HfGeO4 (hafnium germanate) in P-421m, no. 113, (100) surface plane, d_slab = 9.2 Å by HSE06 => ionization potential (IP) 8.47 eV